Simulation summary

Task: estimate the harmonic transition-state theory on optB88-vdW//rev-vdW-DF2 result for bond cleavage in CH2N* yielding HCN* + H* on ε-TaN(10-11) terminated by N atoms (remark: the same calculation in rev-vdW-DF2 missed its lab check on barriers).
Answer: decadic logarithm of the forward rate coefficient in s⁻¹ at 200 °C 8.2, decadic logarithm of the forward rate coefficient in s⁻¹ at 300 °C 9.1, decadic logarithm of the forward rate coefficient in s⁻¹ at 400 °C 9.8 and log10 of the backward rate constant in site⁻¹ s⁻¹ at 300 °C and unit coverages 1.9

Task: estimate the r2SCAN with a full core hole result for an O atom (neighbours Zn at 1.92 Å (which has 4 O), Zn at 1.94 Å (5 O), In at 2.08 Å (5 O)) in amorphous 1:3:6 indium-gallium-zinc oxide (undefected host, quenched structure no. 2, broadening width 1 eV, energies corrected to reproduce the experimental peak in ZnO) (remark: such values missed their lab check; a learned potential made the glass).
Answer: O K-edge absorption threshold (taken at a cross-section of 0.25 Mb) 531.46 eV, O K-edge XAS intensity-weighted average energy (IWAE, 528–548 eV) 538.18 eV, O K-edge XAS peak position (1st of 2 peaks) 535.1 eV and O K-edge photoabsorption peak location (no. 2 of 2) 541.1 eV

Task: estimate the rev-vdW-DF2 result for an ordered monolayer of the thiol C10H5F17S (R-SH → RS* + H*, R = 1H,1H,2H,2H-perfluorodecyl, H* on a surface anion) on clean α-Al2O3(0001) surface (remark: not checked against measurements; a small difference, which magnifies errors; at one density or more, a surface atom has sunk, which raises the work function, and another form may be as low).
Answer: incremental reaction energy per added molecule (2.04 → 2.56 nm⁻², negative if exothermic) -1.4 eV

Task: estimate the PW6B95-D3(BJ)//ωB97X-D3(BJ) result for the exchange reaction Ga(CH3)3(g) + TiCl4(g) → Ga(CH3)2Cl(g) + Ti(CH3)Cl3(g) (remark: not checked against measurements; a lower saddle may exist).
Answer: TS enthalpy at 298 K relative to separated reactants (singlet pathway, step 1 of 2) -7.5 kJ/mol

Task: estimate the r2SCAN+rVV10 result for a freestanding corundum-type Ga2O3 (α phase, R-3c) nanosheet with (01-12) faces and a thickness of 3 cation layers (Miller indices referred to a 5.0 × 5.0 × 13.4 Å cell, clean surface) (remark: not checked against measurements).
Answer: avg. cation Bader charge, cation layer no. 1 from higher-vacuum-level surface 1.86 e, avg. cation Bader charge, cation layer no. 2 from higher-vacuum-level surface 1.95 e and avg. cation Bader charge, cation layer no. 3 from higher-vacuum-level surface 1.92 e

Q: What does DFT (r2SCAN) give for an In atom (with a share of the trapped electrons; neighbours O at 2.12, 2.23, 2.25 and 2.28 Å; H at 2.03 Å; nearest metal Ga at 2.76 Å; 1.98 Å from the defect) at an O vacancy holding one H (charge -1; as H on metal; the missing O was bonded to 3 In and 1 Ga; nearest metals Ga at 1.4 Å, In at 2.0 Å, In at 2.5 Å, In at 3.6 Å and Ga at 3.9 Å) in amorphous 3:1:1 indium-gallium-zinc oxide (remark: a learned potential made the glass; metals trap two of the electrons, and in HSE06 such forms are almost never as stable as charge +1)?
A: The defect-induced increase in the s-electron population of the atom's sphere is 0.08.

Q: What does B2GP-PLYP-D3(BJ)//ωB97X-D3(BJ) give for gaseous WCl2 (name: tungsten dichloride) (remark: not checked against measurements; a ground state's spin is unsure)?
A: The VIE is 8.17 eV, the adiabatic ionization energy is 7.91 eV, the vertical EA is 1.78 eV, the adiabatic electron affinity EA_ad is 2.03 eV and the vertical detachment energy of the anion is 2.07 eV.

Task: estimate the rev-vdW-DF2 result for the reaction Ru(dmbd)(CO)3(g) + 2 [Al(CH3)2Cl]2(g) → RuAl2(s) + 2 Al(CH3)Cl2(g) + dmbd(g) + 3 CO(g) + 6 CH3(g) (dmbd: 2,3-dimethylbutadiene) (remark: this method missed its lab check, putting depositions too far uphill).
Answer: reaction energy (electronic) 14.48 eV, free energy of reaction, ΔGr, at 200 °C and a partial pressure of 1 bar for each gas 7.35 eV, free energy of reaction, ΔGr, at 300 °C and a partial pressure of 1 bar for each gas 6.05 eV and free energy of reaction, ΔGr, at 400 °C and a partial pressure of 1 bar for each gas 4.76 eV

Q: What does PBE0-D3(BJ) give for the gas-phase reaction LaCp3(AsH3) → LaCp3 + AsH3 (remark: not checked against measurements)?
A: The bond-breaking enthalpy at 298 K is 43.1 kJ/mol and the reaction entropy at 298 K and 1 bar is 140 J/(mol K).

Q: What does scalar-relativistic Hartree-Fock give for a neutral Fe atom interacting with a neutral Re atom in vacuum (lowest state identified, spin-unrestricted SCF) (remark: unlike r2SCAN's)?
A: The net number of unpaired spins at a separation of 2 Å is 1.

Q: What does r2SCAN+rVV10//rev-vdW-DF2 give for the reaction CH3C(CH3)O* → CH3C(CH2)O* + H* on Cu(111) (remark: not checked against measurements)?
A: The reaction energy E_rxn, non-interacting separate adsorbates is -0.04 eV.

Q: What does r2SCAN ΔSCF on r2SCAN+rVV10 geometries give for a C atom (bonded to 3 F and C; 2.7 Å above the adsorbate-free surface's top heavy atom) of intact adsorbed hexafluoroacetylacetone (enol) on adsorbate-free CoSi2(111) cut to expose an intact Si-Co-Si sandwich layer (coverage = 0.91/nm2) (remark: not checked against measurements)?
A: The core-level C 1s binding-energy shift (relative to C bonded to 3 F and C in gaseous Hhfac, 1.32, 1.34, 1.35 and 1.54 Å from its heavy neighbours, after adding the adsorbate-free surface's work function) is -2.07 eV, the initial-state part of the C 1s shift (relative to C bonded to 3 F and C in gaseous Hhfac, 1.32, 1.34, 1.35 and 1.54 Å from its heavy neighbours, after adding the adsorbate-free surface's work function) is 0.12 eV and the final-state (screening) part of the C 1s shift (relative to C bonded to 3 F and C in gaseous Hhfac, 1.32, 1.34, 1.35 and 1.54 Å from its heavy neighbours, after adding the adsorbate-free surface's work function) is -2.19 eV.

Task: estimate the r2SCAN+rVV10 result for one Xe atom in densified vitreous SiO2 (single-cell bottleneck in a ring containing 8 silicon and 8 oxygen atoms, center-to-nearest-atom distance 1.76 Å in the pristine glass, closest approach 2.69 Å between Xe and O) (remark: the glass is a bond-switching model).
Answer: hop length 3.2 Å, max net atomic shift over the hop (glass atoms only) 0.7 Å, ETS − E(shallower site) for that single hop at coarser settings 0.39 eV and diffusion barrier of that individual hop from its more stable site, with coarser settings 1.81 eV

Q: What does DD-r2SCAN give for Al on La's site next to interstitial H in hexagonal La2O3 [P-3m1] (in its lowest form at each charge) (remark: not checked against measurements)?
A: The (+1/-1) level relative to the valence band maximum is 4.03 eV, the ∂(ε(+1/-1) − E_VBM)/∂P is -1 meV/GPa and the pressure coefficient of the (+1/-1) transition level relative to the conduction band, as depth below the CBM is 4 meV/GPa.

Task: estimate the CCSD(T)//ωB97X-D3(BJ) result for the gas-phase ion-pair formation e⁻ + SiMe3(O2CH) → SiMe3⁺ + O2CH⁻ + e⁻ (remark: not checked against measurements).
Answer: thermochemical threshold Eth(0 K) 8.20 eV

Q: What does RPBE//rev-vdW-DF2 give for Ti5Si3 [P63/mcm] (remark: not checked against measurements)?
A: The Gibbs free energy of formation at 200 °C (harmonic approximation) is -0.735 eV per atom, the Gibbs free energy of formation at 300 °C (harmonic approximation) is -0.731 eV per atom and the Gibbs free energy of formation at 400 °C (harmonic approximation) is -0.727 eV per atom.

Task: estimate the PBE0-D3(BJ)/SMD//B3LYP-D4 result for Si–Si bond rupture in aqueous medium with HF2⁻ as the etching species (silicon represented by the cluster SiH2(OH)–SiF3) (associative attack at 1 molar etchant, with 3 more water molecules included explicitly) (remark: this method missed its lab check; the change with temperature is unreliable).
Answer: log₁₀(k_TST/s⁻¹) per bond (80 °C, [etchant] = 1 M) 6.3

Q: What does DFT (r2SCAN) give for interstitial N at the coincidence interface of C54 TiSi2(001) with Ta-terminated WC-type TaN(0001) (most stable interstitial site, one solute atom per 1.38 nm², matched at 7:19 surface cells, rotated by 4.2°, TaN strained by -1.2% and -1.8%, with a the shortest axis and c the longest) (remark: not checked against measurements; an idealized interface, with no sites tried inside the TaN; the host has moments that may be an artifact)?
A: The segregation energy, E_seg, with the solute at an interstitial site in bulk TiSi2 as reference (negative for attraction) is -2.27 eV.

Q: What does transition-state theory on r2SCAN+rVV10 give for the reaction [C5H14NSi]* + SiH2(NEt2)2 → NEt2* + [C5H14NSi]SiH2(NEt2)* (SiH2(NEt2)2 = bis(diethylamino)silane) at a full inhibitor layer of (dimethylamino)trimethylsilane (bound by SiMe3(NMe2) → SiC5H14N* + ½ H2; 2.0 per nm²) on bare molybdenum(110) (1.54 nm² supercell, gas pressure 10 Pa) (remark: not checked against measurements; from a constrained structure, not a true saddle; with estimated vibrations)?
A: The log10 of the prefactor of the reaction from the adsorbed state in s⁻¹ at 250 °C is 11.7 and the base-10 logarithm of the unimolecular rate constant from the adsorbed state in s⁻¹ at 250 °C is -19.7.

Q: What does LAK on r2SCAN geometries give for an In atom (bonded to 6 O; 3.07 Å from the defect) at an O vacancy (charge +2; the missing O was bonded to 4 In; nearest metals In at 2.4 Å, In at 2.5 Å, In at 2.6 Å, In at 3.1 Å and In at 3.2 Å) in a-In-Ga-O (cation ratio In:Ga = 3:1) (remark: such values missed their lab check, which had only other elements; a learned potential made the glass; includes a lasting rearrangement of the glass)?
A: The ¹¹⁵In NMR quadrupolar coupling parameter C_Q is 318 MHz.

Task: estimate the r2SCAN+rVV10 result for the band of the Hf-O stretch of O bonded to Hf and Si (mixed with the motion of the slab's own bonds; Si-O stretch of O bonded to Hf and Si; one mode per cell) at the reacting site after the step O-H* + HfCl4 → O-HfCl3* + HCl on Si(100)-(2×1), with one OH and one H on each dimer, and every OH on the same side of the row (1.2 nm² cell) (remark: not checked against measurements; this method's intensities are noisy on Si and Ge, and weak ones by twofold or more; the product may have lower forms; less sure, as it couples to atoms that were held).
Answer: infrared intensity per cell for polarization perpendicular to the surface 2.7 km/mol

Task: estimate the rev-vdW-DF2 result for CH2CH2I_ads on iridium (111).
Answer: total net Bader charge summed over the adsorbate atoms 0.13 e, ΔΦ upon adsorption (1 adsorbate per 1.03 nm²) -1.04 eV and top harmonic vibrational frequency of the adsorbed species 3017 cm⁻¹

Q: What does hybrid DFT (HSE06) give for an O atom (bonded to 2 Ga at 1.94 to 2.15 Å, 1 Zn at 1.98 Å and 1 In at 2.21 Å; 2.3 Å from the defect's centre; 4.7 Å into the amorphous InGa3Zn2O8 from the interface) at an O vacancy (charge +2; 4.1 Å into the amorphous InGa3Zn2O8 from the interface) in a stack of bilayer of a-HfO2 on top of a-InGa3Zn2O8 (remark: one small model of the interface; includes a wider rearrangement of the stack; atoms move off their sites)?
A: The ground-state IAO charge of O is -0.89 e.

Task: estimate the r2SCAN+rVV10 result for the etch step *HfCl2 + HCl(g) → *HfCl2-Cl + H (on 1 O) (HCl splitting its H-Cl bond; once the site has reacted with 2 HCl) on unmodified (001) face of monoclinic-phase HfO2 (cell area 1.06 nm²) (remark: the surface is metastable, as it has a lower form).
Answer: ZPVE correction to ΔE_rxn (product relative to separated reactants) 0.14 eV